Calculated properties

When HfNbCoSi2 (space group C2/m, no. 12) (+1.5% biaxial strain in the (010) plane) is calculated with DFT-HSE06, the computed E_gap is 0.00 eV.